DFT results

r2SCAN+rVV10 run on trigonal CaY2Te3 (space group P-3m1) finished: electronic density of states near the Fermi level (within about 0.2 eV) = 0.383 states/eV per atom
r2SCAN run on orthorhombic La2GeSi (space group Amm2) finished: electronic density of states near the Fermi level (within about 0.2 eV) = 0.820 states/eV per atom, mean carrier speed at the Fermi energy = 3.120 10⁵ m/s, direction-averaged Drude plasma frequency = 3.142 eV, (ρλ)_avg over directions = 18.51 10⁻¹⁶ Ω m²
HSE06 run on tetragonal Sc3Ru2Al (space group P4/mmm) finished: electronic density of states near the Fermi level (within about 0.2 eV) = 0.393 states/eV per atom, modulus of rigidity (Hill average) = 66.35 GPa, Hill Young's modulus E_H = 168.6 GPa, elastic stiffness constant C11 = 230.7 GPa, elastic stiffness constant C12 = 70.03 GPa, elastic stiffness constant C13 = 81.83 GPa
HSE06 run on trigonal BaMgHg2Al2 (space group P-3m1) finished: electronic density of states near the Fermi level (within about 0.2 eV) = 0.368 states/eV per atom
rSCAN run on hexagonal tantalum disilicide finished: electronic density of states near the Fermi level (within about 0.2 eV) = 0.328 states/eV per atom
LDA run on rhombohedral InGa3AsBi3 (space group R3m), in the InGa3AsSb3 lattice finished: electronic density of states near the Fermi level (within about 0.2 eV) = 0.120 states/eV per atom
MS0 run on rhombohedral NbAgCo3Ni (space group R3m), ε_biax = +1.5% in the (0001) plane finished: electronic density of states near the Fermi level (within about 0.2 eV) = 0.596 states/eV per atom, spin polarisation near the Fermi level = -2.54 %, largest local spin magnetic moment μ_spin = 1.426 μ_B
r2SCAN run on rhombohedral Ca2Rh3Pd (space group R-3m), in the Ca2Rh3Ni lattice finished: electronic density of states near the Fermi level (within about 0.2 eV) = 0.664 states/eV per atom